Computed values

monoclinic Y₃Sc₇ (C2/m) / DFT-r2SCAN / mean Bader basin volume (Y): 25.8 Å³ / mean Bader basin volume (Sc): 28.4 Å³
RbK4CuO2Se (P4/mmm) / r²SCAN+rVV10 / quadrupole coupling size (K): 8.33 MHz / highest NQR line (K): 4.17 MHz / field gradient Vzz (Cu): -9.84 ×10²¹ V/m² / field gradient's asymmetry (Cu): 0.00 / quadrupole coupling size (Cu): 52.4 MHz / highest NQR line (Cu): 26.2 MHz